Calculations on a surface Ti atom (bonded to 5 N, and to C of the adsorbate; 0.1 Å above the adsorbate-free surface's top heavy atom) beside the adsorbed product of the step ZnEt2 → ZnEt* + Et* on clean (100)-oriented TiN surface (coverage 0.86 per nm²) with r2SCAN ΔSCF on r2SCAN+rVV10 geometries (remark: its lab check passed, but had no case like this; its calibration, in a metal, may not carry over; the product may have lower forms) yield a core-level Ti 2p3/2 binding energy (from the Fermi level, calibrated to one measured line) of 455.11 eV. Calculations on a surface Ti atom (bonded to H and 9 Ti; 0.1 Å below the adsorbate-free surface's top heavy atom) beside reacted iPrOH (split into C3H7O (on Ti) and H (on Ti)) on bare Ti(0001) (coverage 0.84 per nm²) with RPBE ΔSCF on r2SCAN+rVV10 geometries (remark: its lab check passed, but had no case like this; other products may be lower) yield a core-level Ti 2p3/2 binding energy (from the Fermi level, calibrated to one measured line) of 453.63 eV and a core-level Ti 2p3/2 binding-energy shift (relative to the substrate's own line) of -0.11 eV.